Crystal; Symmetry; Case; Theory; Remark; Result
bixbyite In2O3; Ia-3; Mo on In's site, charge +1, spin 1, on the In site with 6 O at a mean 2.19 Å, about C2 symmetry, nucleus: In with 6 O at 2.17 to 2.26 Å, 3.82 Å from the atom with the most spin, mean of 2 alike; hybrid DFT (HSE06); the isotropic part lacks core polarization; "principal ¹¹⁵In hyperfine coupling constant of smallest magnitude 15.3 MHz; principal ¹¹⁵In hyperfine coupling constant of intermediate magnitude 15.6 MHz; principal ¹¹⁵In hyperfine coupling constant of largest magnitude 17.6 MHz"
alpha-quartz GeO2; P3121, trigonal; substitutional Pt on the Ge site; hybrid DFT (HSE06); -; "nearest-neighbor Pt-O distance (charge state +4) 1.86 Å; Pt dopant offset from the lattice site at q = +4 1.90 Å; nearest-neighbor Pt-O distance (charge state +3) 1.82 Å; Pt dopant offset from the lattice site at q = +3 1.18 Å; nearest-neighbor Pt-O distance (charge state +2) 1.89 Å; Pt dopant offset from the lattice site at q = +2 1.14 Å"
sapphire (Al2O3); -; O-Y pair (O_i–Y_Al), charge -1, spin 1/2, about C1 symmetry, nucleus: O with 3 Al at 1.84 to 2.00 Å and 1 O at 1.86 Å, with the most spin; hybrid DFT (HSE06); this charge is never the stable one; p contribution to the site's PAW-sphere spin magnetisation 0.453 electrons
gas-phase protolysis Sc(acac)3 + HI → Sc(acac)2I + Hacac; -; Hacac: acetylacetone (enol), acac: acetylacetonate; PW6B95-D3(BJ)//ωB97X-D3(BJ); the same calculation in ωB97M-V missed its lab check on activation energies; singlet TS enthalpy at 298 K with respect to the isolated reactants (step 1 of 2) -21.3 kJ mol⁻¹
monoclinic HfO2; -; Nb-La pair (Nb_Hf–La_Hf), charge -1, spin 1/2, about C1 symmetry, nucleus: Nb with 7 O at 1.97 to 2.27 Å, part of the defect and with the most spin; hybrid DFT (HSE06); not checked against measurements; "⁹³Nb quadrupole coupling constant e²Qq/h -115 MHz; asymmetry parameter η 0.70"
clean (0001) surface of Ru; -; reaction CoCp2 → Co(C5H5)* + C5H5* (dissociative adsorption), 1.01 nm² cell; r²SCAN+rVV10; not checked against measurements; "adsorption energy before reaction (negative if bound) -1.92 eV; energy of reaction, from isolated reactants to product -4.18 eV; reaction energy ΔE, separated reactants → product, at the most favorable site found -4.29 eV"
amorphous In-Zn oxide (In:Zn = 2:1); -; "O atom (bonded to 2 In and 2 Zn; 2.60 Å from the defect) at interstitial H (charge -1; as a hydroxyl; nearest metals Zn at 2.4 Å, Zn at 2.7 Å, Zn at 2.7 Å, In at 2.8 Å and In at 2.9 Å)"; DFT (r2SCAN); "not checked against measurements; a learned potential made the glass; it may ionize in a larger cell; metals trap two of the electrons, and in HSE06 such forms are almost never as stable as charge +1; includes a lasting rearrangement of the glass; without the cell's charged background, about 0.2 eV higher per unit of positive charge; with the core hole its sign may differ"; "initial-state O 1s core-level shift (CLS) from the mean O binding energy in the defect-free film 0.28 eV; initial-state chemical shift of the O 1s XPS binding energy from the same atom's defect-free value -0.01 eV"
zinc-blende GaAs; F-43m, cubic; Si-Ga pair (Si_As–Ga_As), in its lowest form at each charge; hybrid DFT (HSE06); the spin is unsure; "(+1/0) charge transition level above the VBM at -1.5% hydrostatic volume change 0.088 eV; (+1/0) charge transition level above the VBM at +1.5% hydrostatic volume change 0.109 eV; thermodynamic transition level (+1/0) relative to the valence band maximum, uniaxial stress along [110] giving -1% strain, energetically preferred orientation 0.025 eV; thermodynamic transition level (+1/0) relative to the valence band maximum, uniaxial stress along [110] giving +1% strain, energetically preferred orientation 0.035 eV"